Calculated properties

compound, system, method, remark, result
"substrate-free Hf₀.₅Zr₀.₅O₂ film 8 cation layers thick, cut parallel to the (110) plane of the monoclinic P21/c crystal", "Hf and Zr in alternate planes, at -1.5% biaxial strain, bare", r²SCAN+rVV10, not checked against measurements; the k-mesh can miss a band edge, ionization energy of the surface with the higher vacuum level 5.91 eV; ionization energy (IE) on the side with the lower vacuum energy 5.86 eV; χ (face with higher E_vac) 1.84 eV; χ (surface with lower E_vac) 1.79 eV; theoretical band gap E_g (counting any surface states) 4.07 eV
"substrate-free HfO₂ film 5 cation layers thick, cut parallel to the (111) plane of the monoclinic P21/c crystal", with 4 H2O taken up on each face per 49 Å² cell, r²SCAN+rVV10, the same calculation in HSE06 missed its lab check; sensitive to the arrangement of H; the k-mesh can miss a band edge, E_vac − E_VBM(bulk) averaged over both surfaces 6.30 eV
"substrate-free ZrO₂ film with a thickness of 8 cation layers, cut parallel to the (010) plane of the polar Pca21 crystal", "polar axis c, in-plane lattice relaxed, with areas as cut, bare", r²SCAN+rVV10, the same calculation in HSE06 missed its lab check; the k-mesh can miss a band edge, E_vac − E_VBM(bulk) averaged over both surfaces 7.67 eV